Computed values

crystal, space group, case, functional, work function φ [eV]
Nb2Co3Ga, P63/mmc, (11-20) surface, DFT-r2SCAN, 4.24
TlMg₃Y₄, "R3̄m, #166", (112̄0) surface plane, DFT-r2SCAN, 3.69
GaPt₂LaSi, "P4/nmm, #129", (110) surface plane, DFT-r2SCAN, 3.64
In₂RhNd, "Cmcm, #63", (112) surface plane, DFT-PBEsol, 3.99
Mg4Rh3Au, I4/mmm, (116) surface, DFT-r2SCAN, 4.06
spinel Ti₂LiO₄, "Fd3̄m, #227", (111) surface plane, DFT-r2SCAN, 2.95
Tl₂YBa, "P4/mmm, #123", (103) surface plane, DFT-r2SCAN, 2.69
NiFe₂B, "Pnma, #62", (101) surface plane, DFT-r2SCAN, 4.55
InCo₂Zr₂, "P4/mbm, #127", (310) surface plane, DFT-r2SCAN, 3.97
Rh₃Mg₂Si, "R3̄m, #166", (202̄5) surface plane, DFT-r2SCAN, 4.03
ZrInSn, I41/amd, (116) surface, DFT-r2SCAN, 4.10
Ir₂Zr₂Ca, "I4/mmm, #139", (101) surface plane, DFT-r2SCAN, 2.83